Compound	System	Theory	Remark	Ruthenium Bader net charge at a total defect charge of +3 [e]	Ruthenium Bader net charge at a total defect charge of +2 [e]	Ruthenium Bader net charge at a total defect charge of +1 [e]	Ruthenium Bader net charge at a total defect charge of 0 [e]
zinc oxide	point defect Ru<sub>Zn</sub>	r2SCAN meta-GGA	this charge state isn't settled	1.94	1.69	1.43	1.05